Computed values

ωB97M-V/C-PCM//B3LYP-D4 predicts that the aqueous cleavage of the Si-Si bond of SiH2-SiH2 in the ring SiH2(SiH2)4 (a cluster model of amorphous silicon) by HF2⁻ (3 further explicit waters, etchant at 1 mol/L, associative path) (remark: this method missed its lab check; no saddle was found, so a constrained structure stands in for it) has a Gibbs energy ΔG at 25 °C of the third TS referenced to the separated reactants (Si–F bond formation accompanied by 2 hydrogen transfers) of 79.2 kJ mol⁻¹.

LC-ωPBE-D3(BJ)/SMD//B3LYP-D4 predicts that Si-O bond breaking by HF2⁻(aq) in SiO2 modeled as a SiF3-OSi(OSiH3)3 cluster (associative pathway, 3 additional explicit waters, etchant concentration 1 mol/L) (remark: this method missed its lab check; in ωB97M-V/SMD it lies below a neighboring minimum, so is no barrier from that side) has a G(TS3, H transfer) − G(isolated reactants) at 25 °C of -39.5 kJ mol⁻¹.